Task: estimate the PET-OMAD-S (machine-learned potential) result for orthorhombic Al1 As2 In3 P2 [Amm2] (+1.5% uniaxial strain along [001], other dimensions held) (remark: without LO-TO splitting).
Answer: top zone-centre optical mode 354 cm⁻¹